DFT results

| compound | functional | remark | result |
|---|---|---|---|
| NH substituting for S in freestanding monolayer 2H-WS2 | rev-vdW-DF2 | not checked against measurements | formation energy when neutral (from N2 gas, H2 gas and α-S) -0.01 eV |
| F on Se's site beside a vacancy of Se across the layer in free-standing monolayer 2H-WSe2 | r2SCAN+rVV10 | not checked against measurements | E_f(q = 0), F2 gas and solid Se references 2.02 eV |
| chromium interstitial embedded in the layer of an unsupported 2H-MoS2 monolayer | HSE | the same atoms are lower as another defect; a hybrid suits the metal reservoir poorly; not checked against measurements | formation energy for charge state q = 0, with μ_Cr from body-centered cubic Cr 4.48 eV |
| W adatom on free-standing monolayer 2H-MoSe2 | HSE | the same atoms are lower as another defect; not checked against measurements | formation energy for charge state q = 0, with μ_W from body-centered cubic W 6.01 eV |
| Zr_i (intralayer) in free-standing monolayer 1T-ZrS2 | r2SCAN+rVV10 | depends on the cell's size; a carrier spreads over the cell; the same atoms are lower as another defect; not checked against measurements | neutral formation energy referenced to hcp Zr 0.90 eV; energy of formation when neutral, zirconium-rich environment 0.90 eV; energy of formation when neutral, sulfur-rich environment 6.09 eV |
| I adatom on free-standing monolayer h-BN | r2SCAN+rVV10 | not checked against measurements | E^f[X^0] with μ_I fixed at bulk elemental I 1.06 eV |
| Os adatom on free-standing monolayer 2H-MoTe2 | r2SCAN+rVV10 | the same atoms are lower as another defect; not checked against measurements | neutral formation energy referenced to hcp Os 5.68 eV |
| La substituting for Pt in free-standing monolayer 1T-PtSe2 | rev-vdW-DF2 | a lower bound, as the guest's own compounds aren't counted; not checked against measurements | formation energy when neutral (Pt-rich, with La from double-hcp La) -2.65 eV; formation energy when neutral (Se-rich, with La from double-hcp La) -3.53 eV |